| Crystal | Space group | Method | Mean B-site bond distance (CN = 4) [Å] |
|---|---|---|---|
| B8AsP3Sb4 | No. 5 | DFT (r2SCAN) | 2.136 |